Computed values

Q: What does r²SCAN give for interstitial Cl in amorphous InGaZnO4 (cooled at 270 K/ps) (charge -1, as a chloride ion, with Cl bonded to Zn at 2.38 Å, Zn at 2.40 Å, In at 2.75 Å) (remark: a learned potential made the glass)?
A: The harmonic frequency of the defect's highest localized mode with the host clamped is 285 cm^-1 and the Bader charge on that Cl atom is -0.66 e.

Task: estimate the r²SCAN result for Cl interstitial in 1:4:1 (In:Ga:Zn) amorphous In-Ga-Zn oxide (charge -1, as a chloride ion, with Cl bonded to Zn at 2.24 Å, Zn at 2.50 Å) (remark: a learned potential made the glass).
Answer: harmonic frequency of the defect's highest localized mode with the host clamped 274 cm^-1 and Bader charge on that Cl atom -0.64 e

Task: estimate the r²SCAN result for interstitial oxygen in amorphous indium gallium oxide (In:Ga = 3:1) (charge -2, as an oxide ion, with O bonded to In at 2.10 Å, In at 2.17 Å, In at 2.21 Å, In at 2.31 Å) (remark: a learned potential made the glass).
Answer: harmonic frequency of the defect's highest localized mode with the host clamped 556 cm^-1

Q: What does r²SCAN give for interstitial fluorine in amorphous gallium zinc oxide (Ga:Zn = 1:1) (charge: -1, species: fluoride, F neighbors: Zn 2.01 Å, Zn 2.03 Å, Zn 2.43 Å) (remark: a learned potential made the glass)?
A: The harmonic frequency of the defect's highest localized mode with the host clamped is 375 cm^-1 and the Bader charge on that F atom is -0.80 e.